DFT results

- RbBePO4 (space group Pna21): r2SCAN compression modulus 65 GPa
- Pm3Pd20P6 (space group Fm-3m): r2SCAN calculated density 9.93 g cm⁻³, energy relative to competing phases 3 meV atom⁻¹, DOS at the Fermi level 0.44 per eV per atom
- Ta5GaSn2 (space group I4/mcm), (210) surface: r2SCAN surface energy per unit area 2.10 J/m²
- HfSeS2 (space group P21/m): r2SCAN+rVV10 net magnetic moment μ 0.00 μ_B/atom